- rhombohedral CoGa4Rh2Sc in R-3m, #166: r2SCAN electrons per atom (filled shells, Sc 3d) 1.9, band centre from the Fermi level (filled shells, Sc 3d) -1.80 eV, electrons per atom (filled shells, Co 3d) 7.9, band centre from the Fermi level (filled shells, Co 3d) -1.99 eV, electrons per atom (filled shells, Rh 4d) 8.4, band centre from the Fermi level (filled shells, Rh 4d) -2.86 eV
- cubic Cs3F3H12N4 in I-43d, #220: r2SCAN electrons per atom (filled shells, Cs 5p) 6.0, band centre from the valence band top (filled shells, Cs 5p) -6.11 eV, electrons per atom (filled shells, N 2p) 4.4, band centre from the valence band top (filled shells, N 2p) -3.08 eV, electrons per atom (filled shells, H 1s) 0.5, band centre from the valence band top (filled shells, H 1s) -5.21 eV
- MgCu6Al6 in Immm: r2SCAN electrons per atom (filled shells, Cu 3d) 9.7, band centre from the Fermi level (filled shells, Cu 3d) -3.98 eV, electrons per atom (filled shells, Al 3p) 2.6, band centre from the Fermi level (filled shells, Al 3p) -4.04 eV
- orthorhombic HKO3Si in Cmce, #64: r2SCAN electrons per atom (filled shells, O 2p) 5.2, band centre from the valence band top (filled shells, O 2p) -2.33 eV
- monoclinic Ca3Sb4Zn2 in C2/m, #12: r2SCAN+rVV10 electrons per atom (filled shells, Zn 3d) 10, band centre from the Fermi level (filled shells, Zn 3d) -7.51 eV, electrons per atom (filled shells, Sb 5s) 1.8, band centre from the Fermi level (filled shells, Sb 5s) -9.21 eV, electrons per atom (filled shells, Sb 5p) 4.5, band centre from the Fermi level (filled shells, Sb 5p) -2.32 eV
- triclinic C22H24Eu2O16 in P-1, #2: r2SCAN+rVV10 electrons per atom (filled shells, Eu 5d) 1.1, band centre from the valence band top (filled shells, Eu 5d) -3.86 eV, electrons per atom (filled shells, Eu 4f) 6.2, band centre from the valence band top (filled shells, Eu 4f) -1.01 eV, electrons per atom (filled shells, H 1s) 0.6, band centre from the valence band top (filled shells, H 1s) -5.25 eV
- orthorhombic Ge2Pd3Pt in Ibam, #72: r2SCAN electrons per atom (filled shells, Pd 4d) 9.3, band centre from the Fermi level (filled shells, Pd 4d) -3.47 eV, electrons per atom (filled shells, Pt 5d) 9.0, band centre from the Fermi level (filled shells, Pt 5d) -4.34 eV, electrons per atom (filled shells, Ge 4s) 1.5, band centre from the Fermi level (filled shells, Ge 4s) -9.54 eV
- rhombohedral Sb2Se2Te in R3m, #160: r2SCAN+rVV10 electrons per atom (filled shells, Sb 5s) 1.9, band centre from the valence band top (filled shells, Sb 5s) -8.71 eV, electrons per atom (filled shells, Sb 5p) 2.6, electrons per atom (filled shells, Te 5s) 1.9, band centre from the valence band top (filled shells, Te 5s) -11.19 eV, electrons per atom (filled shells, Te 5p) 4.2
- monoclinic K3NdO8P2 in P21/m, #11: r2SCAN electrons per atom (filled shells, K 3p) 6.0, band centre from the valence band top (filled shells, K 3p) -11.48 eV, electrons per atom (filled shells, Nd 5d) 1.2, band centre from the valence band top (filled shells, Nd 5d) -3.36 eV, electrons per atom (filled shells, P 3p) 1.1, band centre from the valence band top (filled shells, P 3p) -4.75 eV
- rhombohedral SrZrO3 (strontium zirconate) in R-3c, #167: r2SCAN electrons per atom (filled shells, Zr 4d) 1.8, band centre from the valence band top (filled shells, Zr 4d) -2.66 eV, electrons per atom (filled shells, O 2p) 5.1, band centre from the valence band top (filled shells, O 2p) -1.58 eV
- NaCu4(AsO4)3 in C2/c: r2SCAN+U electrons per atom (filled shells, Cu 3d) 9.2, band centre from the valence band top (filled shells, Cu 3d) -3.14 eV, electrons per atom (filled shells, As 4s) 0.5, band centre from the valence band top (filled shells, As 4s) -8.91 eV, electrons per atom (filled shells, As 4p) 1.2, band centre from the valence band top (filled shells, As 4p) -5.00 eV
- hexagonal Rh2SnSr in P63/mmc, #194: r2SCAN electrons per atom (filled shells, Rh 4d) 8.7, band centre from the Fermi level (filled shells, Rh 4d) -1.76 eV, electrons per atom (filled shells, Sn 5s) 1.4, band centre from the Fermi level (filled shells, Sn 5s) -7.90 eV, electrons per atom (filled shells, Sn 5p) 2.8, band centre from the Fermi level (filled shells, Sn 5p) -3.00 eV
- C26H26Cu2N8O8 in P-1: r2SCAN+rVV10 electrons per atom (filled shells, N 2p) 3.3, band centre from the valence band top (filled shells, N 2p) -5.53 eV, electrons per atom (filled shells, H 1s) 0.7, band centre from the valence band top (filled shells, H 1s) -6.50 eV
- hexagonal CsO2Sm in P63/mmc, #194: r2SCAN electrons per atom (filled shells, Cs 5p) 5.9, band centre from the valence band top (filled shells, Cs 5p) -7.80 eV, electrons per atom (filled shells, Sm 5d) 1.3, band centre from the valence band top (filled shells, Sm 5d) -1.50 eV, electrons per atom (filled shells, O 2p) 5.0, band centre from the valence band top (filled shells, O 2p) -0.97 eV
- tetragonal Cu4GaScTiZn in P4/mmm, #123: r2SCAN electrons per atom (filled shells, Sc 3d) 2.2, band centre from the Fermi level (filled shells, Sc 3d) -2.22 eV, electrons per atom (filled shells, Ti 3d) 3.1, band centre from the Fermi level (filled shells, Ti 3d) -2.01 eV, electrons per atom (filled shells, Cu 3d) 9.7, band centre from the Fermi level (filled shells, Cu 3d) -3.51 eV
- monoclinic CmBr3·6H2O in P2/c, #13: r2SCAN+rVV10 electrons per atom (filled shells, H 1s) 0.4, band centre from the valence band top (filled shells, H 1s) -6.85 eV, electrons per atom (filled shells, Br 4p) 5.5, band centre from the valence band top (filled shells, Br 4p) -0.62 eV